DFT results

crystal; system; theory; remark; result
free pair of neutral phosphorus and rhenium atoms; spin-polarized (unrestricted), lowest state found; scalar-relativistic PBE0; unlike r2SCAN's; "number of unpaired electrons (nα − nβ) at r = 1.4 Å 2; number of unpaired electrons (nα − nβ) at r = 1.5 Å 2; number of unpaired electrons (nα − nβ) at r = 1.6 Å 2; number of unpaired electrons (nα − nβ) at r = 1.8 Å 2"
free pair of neutral cesium and lutetium atoms; spin-polarized (unrestricted), lowest state found; scalar-relativistic ωB97M-V; unlike r2SCAN's; "number of unpaired electrons (nα − nβ) at r = 0.45 Å 2; number of unpaired electrons (nα − nβ) at r = 0.5 Å 2; number of unpaired electrons (nα − nβ) at r = 1.4 Å 2; number of unpaired electrons (nα − nβ) at r = 1.5 Å 2; number of unpaired electrons (nα − nβ) at r = 1.6 Å 2"
an isolated pair of neutral S and V atoms; lowest electronic state found, spin-unrestricted; scalar-relativistic r2SCAN; -; "number of unpaired electrons (nα − nβ) at r = 1.3 Å 3; number of unpaired electrons (nα − nβ) at r = 1.4 Å 3; number of unpaired electrons (nα − nβ) at r = 1.5 Å 3; number of unpaired electrons (nα − nβ) at r = 1.6 Å 3; number of unpaired electrons (nα − nβ) at r = 1.8 Å 3"
an isolated pair of neutral Mn and Cu atoms; lowest electronic state found, spin-unrestricted; scalar-relativistic LDA; unlike r2SCAN's; number of unpaired electrons (nα − nβ) at r = 1.2 Å 2
free pair of neutral beryllium and neon atoms; spin-polarized (unrestricted), lowest state found; scalar-relativistic r2SCAN; -; "number of unpaired electrons (nα − nβ) at r = 0.05 Å 2; number of unpaired electrons (nα − nβ) at r = 0.07 Å 0.00; number of unpaired electrons (nα − nβ) at r = 0.1 Å 0.00; number of unpaired electrons (nα − nβ) at r = 0.125 Å 0.00; number of unpaired electrons (nα − nβ) at r = 0.15 Å 0.00; number of unpaired electrons (nα − nβ) at r = 0.2 Å 2"
free pair of neutral gallium and antimony atoms; spin-polarized (unrestricted), lowest state found; scalar-relativistic r2SCAN; -; "number of unpaired electrons (nα − nβ) at r = 0.3 Å 0.00; number of unpaired electrons (nα − nβ) at r = 0.35 Å 2; number of unpaired electrons (nα − nβ) at r = 0.45 Å 2; number of unpaired electrons (nα − nβ) at r = 0.5 Å 2; number of unpaired electrons (nα − nβ) at r = 0.6 Å 0.00; number of unpaired electrons (nα − nβ) at r = 0.7 Å 2"
free pair of neutral strontium and gold atoms; spin-polarized (unrestricted), lowest state found; scalar-relativistic r2SCAN; -; "number of unpaired electrons (nα − nβ) at r = 0.35 Å 3; number of unpaired electrons (nα − nβ) at r = 0.4 Å 3; number of unpaired electrons (nα − nβ) at r = 0.45 Å 3; number of unpaired electrons (nα − nβ) at r = 0.5 Å 3; number of unpaired electrons (nα − nβ) at r = 0.6 Å 3; number of unpaired electrons (nα − nβ) at r = 0.7 Å 3"
an isolated pair of neutral Al and Sc atoms; lowest electronic state found, spin-unrestricted; scalar-relativistic Hartree-Fock; unlike r2SCAN's; "number of unpaired electrons (nα − nβ) at r = 0.8 Å 2; number of unpaired electrons (nα − nβ) at r = 1.1 Å 4; number of unpaired electrons (nα − nβ) at r = 1.6 Å 2; number of unpaired electrons (nα − nβ) at r = 1.8 Å 4; number of unpaired electrons (nα − nβ) at r = 2 Å 4; number of unpaired electrons (nα − nβ) at r = 2.4 Å 4"